Formula, Symmetry, System, Method, Remark, Result
NbSiSe, P4/nmm, "Ga-for-Si substitution, 1 in 8", HISS, -, density of states within about 0.4 eV of the Fermi level 0.297 states/eV per atom
2H-GaAs, -, "Mo-for-Ga substitution, 1 in 18", HSE06, "doubtful: the run may have ended in a false, metastable or unconverged electronic or spin state", calculated gap between filled and empty levels 0.000 eV
Fe6CoPtNi4, Cm, "neutral antisite Ni on the Fe sublattice (site 2 of 6), 36-atom cell", r²SCAN, -, density of states within about 0.4 eV of the Fermi level 0.697 states/eV per atom; spin polarisation near the Fermi level -61.62 %; net spin moment of the cell 64.48 μB; largest spin moment on one atom 3.091 μB
La3InSn3(001) slab, C2/m, 14.7 Å film, EV93, -, work function 2.60 eV
YBr3, R-3, "2D form, 4 layers", r2SCAN+D3(BJ), -, mean electron mass 1.23 m_e
Ti2Pt2GaSb(110) slab, I-42d, 8.6 Å film, TASK, -, ionization energy 3.83 eV
MgLaCuP2, P3m1, "In-for-Mg substitution, 1 in 6", r²SCAN, -, lattice constant a 4.122 Å; lattice constant c 7.072 Å; mean distance from the doped site to its 4 nearest neighbours 2.571 Å; change in volume per atom 1.189 %
Na6AsBi, P-6m2, "(11-20) surface, 10.5 Å film", r²SCAN, -, electron affinity 2.94 eV